Task: estimate the r²SCAN result for Fe2Pd8Ge in C2/m.
Answer: maximum ρλ over the transport axes 18.0 ×10⁻¹⁶ Ω m² and current spin polarisation P 52 %

Task: estimate the r²SCAN+rVV10 result for Ba2PdP3 in P21/c.
Answer: maximum ρλ over the transport axes 92.1 ×10⁻¹⁶ Ω m²

Q: What does r²SCAN give for Ti10RhSb5 in I422?
A: The maximum ρλ over the transport axes is 52.0 ×10⁻¹⁶ Ω m².

Task: estimate the r²SCAN result for Zr3InN in P-1.
Answer: maximum ρλ over the transport axes 38.2 ×10⁻¹⁶ Ω m² and current spin polarisation P 0.0 %

Task: estimate the r²SCAN result for ZrVNi in Amm2.
Answer: maximum ρλ over the transport axes 26.8 ×10⁻¹⁶ Ω m² and current spin polarisation P -30 %

Task: estimate the r²SCAN result for TiFeRh4Zn2 in P4/mmm.
Answer: maximum ρλ over the transport axes 34.5 ×10⁻¹⁶ Ω m² and current spin polarisation P 25 %

Q: What does r²SCAN give for ordered Sr0.5Ca0.5Cu2Ge in P-6m2?
A: The maximum ρλ over the transport axes is 43.9 ×10⁻¹⁶ Ω m².

Task: estimate the r²SCAN result for ordered Sc3Hf0.5Zr1.5 in P21/m.
Answer: maximum ρλ over the transport axes 70.3 ×10⁻¹⁶ Ω m² and current spin polarisation P -5 %

Task: estimate the r²SCAN result for CaLa3Ru in P1.
Answer: maximum ρλ over the transport axes 54.5 ×10⁻¹⁶ Ω m²

Task: estimate the r²SCAN result for Ca2RhCu3Ge4 in P-4m2.
Answer: maximum ρλ over the transport axes 32.6 ×10⁻¹⁶ Ω m²

Task: estimate the r²SCAN result for Ba6PdPtIn in P312.
Answer: maximum ρλ over the transport axes 62.4 ×10⁻¹⁶ Ω m²

Q: What does r²SCAN give for CrNi5Sb in P4/mmm?
A: The maximum ρλ over the transport axes is 20.8 ×10⁻¹⁶ Ω m² and the current spin polarisation P is 63 %.

Task: estimate the r²SCAN result for La2CuZn5 in Cmcm.
Answer: maximum ρλ over the transport axes 27.0 ×10⁻¹⁶ Ω m²

Task: estimate the r²SCAN+U result for Ba3Bi2FeO9 in P-3m1.
Answer: maximum ρλ over the transport axes 165 ×10⁻¹⁶ Ω m²

Task: estimate the r²SCAN result for Ba2Zn4Ge3Bi in P-4m2.
Answer: maximum ρλ over the transport axes 210 ×10⁻¹⁶ Ω m²

Task: estimate the r²SCAN result for TiHg2Cd in P4/mmm.
Answer: maximum ρλ over the transport axes 13.5 ×10⁻¹⁶ Ω m² and current spin polarisation P -68 %

Q: What does r²SCAN give for TaRh6In5 in Cmmm?
A: The maximum ρλ over the transport axes is 41.5 ×10⁻¹⁶ Ω m².

Q: What does r²SCAN give for Sr2Pt3InAl4 in P-4m2?
A: The maximum ρλ over the transport axes is 35.5 ×10⁻¹⁶ Ω m².

Task: estimate the r²SCAN+U result for BaSrNiO4 in I4mm.
Answer: maximum ρλ over the transport axes 41.1 ×10⁻¹⁶ Ω m² and current spin polarisation P 100 %

Task: estimate the r²SCAN result for LaPaPt2Ge2 in P-3m1.
Answer: maximum ρλ over the transport axes 120 ×10⁻¹⁶ Ω m²

Task: estimate the r²SCAN result for LaYCo3 in Cmcm.
Answer: maximum ρλ over the transport axes 104 ×10⁻¹⁶ Ω m²

Q: What does r²SCAN give for ScHf4C3N2 in R-3m?
A: The maximum ρλ over the transport axes is 34.4 ×10⁻¹⁶ Ω m².

Task: estimate the r²SCAN result for ScMo2 in P63/mmc.
Answer: maximum ρλ over the transport axes 17.7 ×10⁻¹⁶ Ω m²

Q: What does r²SCAN give for IrCuGa2 in Cmme?
A: The maximum ρλ over the transport axes is 117 ×10⁻¹⁶ Ω m².

Task: estimate the r²SCAN result for La2RhPt4Ga3 in P-4m2.
Answer: maximum ρλ over the transport axes 24.5 ×10⁻¹⁶ Ω m²

Task: estimate the r²SCAN result for Sr3Ge5 in Fdd2.
Answer: maximum ρλ over the transport axes 200 ×10⁻¹⁶ Ω m²

Q: What does r²SCAN give for Ni4Ge3As9 in Cm?
A: The maximum ρλ over the transport axes is 74.2 ×10⁻¹⁶ Ω m².

Task: estimate the r²SCAN result for SrAu3Ga in P63/mmc.
Answer: maximum ρλ over the transport axes 20.8 ×10⁻¹⁶ Ω m²

Q: What does r²SCAN give for CoNi4Pt3 in C2/m?
A: The maximum ρλ over the transport axes is 13.5 ×10⁻¹⁶ Ω m² and the current spin polarisation P is 38 %.

Task: estimate the r²SCAN result for CoFeSe4 in P21/c.
Answer: maximum ρλ over the transport axes 108 ×10⁻¹⁶ Ω m² and current spin polarisation P 92 %

Q: What does r²SCAN give for La2Au3Sn6 in I4mm?
A: The maximum ρλ over the transport axes is 40.1 ×10⁻¹⁶ Ω m².

Task: estimate the r²SCAN result for Ca2Ni2Ge in Fdd2.
Answer: maximum ρλ over the transport axes 76.8 ×10⁻¹⁶ Ω m²